Calculated properties

Compound  Space group  System  Method  Remark  Result
MgZnO2  R-3m  (11-20) surface, ending in MgZnO2 over MgZnO2, from the bulk band edges  DFT-HSE06  -  CBM depth below vacuum 1.78 eV
β-Ga2O3  -  interstitial Ge diffusion, q=+4  RPA+ on HSE06's orbitals  In r2SCAN a form with the displaced host atom further from the guest, or the host further rearranged, lies up to 0.1 eV below the lowest compact form; r2SCAN's value in the smaller cell, where this and the later corrections are taken, differs from the larger cell's by 0.27 eV; this method missed its lab check  migration energy along the [0 0 1] direction 0.89 eV
BaPr2Sc2O7  P42/mnm, No. 136  V(O), site 8j at 0.31 0.31 0.29  r2SCAN with HSE06 band edges  further charges may be stable  ZPL position for hole capture by a center of charge +1 3.06 eV; reorganisation energy λ for hole capture by a centre of charge +1 0.84 eV; average vibrational quantum for hole capture by a center of charge +1 53 meV; Huang–Rhys factor (lower bound) for hole capture in the +1 charge state 15.9; classical barrier ΔEb for non-radiative hole capture in the +1 charge state 1.47 eV; Eem (radiative h⁺ capture, initial charge +1) 2.22 eV
Cu2B2SeS3  C2, No. 5  (20-1) slab, Cu termination above S, from the bulk band edges  DFT-HSE06  -  CBM depth below vacuum 2.72 eV
CdAlSbS  R3m  Sb on S's site  DFT-HSE06  further charges may be stable  acceptor ionization energy (0/-) 0.09 eV; charge-state transition level (0/-) under the CBM 0.96 eV
Ge4Se9  Pca21, No. 29  Cl(Se), site 4a at 0.15 0.34 0.48  r2SCAN+rVV10 with HSE06 band edges  -  ZPL position for hole capture by a center of charge 0 1.16 eV; reorganisation energy λ for hole capture by a centre of charge 0 0.76 eV; average vibrational quantum for hole capture by a center of charge 0 14 meV; Huang–Rhys factor (lower bound) for hole capture in the 0 charge state 53.0; classical barrier ΔEb for non-radiative hole capture in the 0 charge state 0.05 eV
monoclinic SiAs  C2/m  P on As's site, site 4i at 0.33 0 0.33, in the growth that favours it most  r2SCAN+rVV10 with HSE06 band edges  -  ΔEf(q = 0) with the Fermi energy at the VBM -0.01 eV
ordered Hg0.5Cd0.5O  R-3m, No. 166  Ni(Cd)  r2SCAN with HSE06 band edges  -  number of unpaired electrons in the +2 charge state 0.00; number of unpaired electrons in the +1 charge state 1; number of unpaired electrons in the 0 charge state 2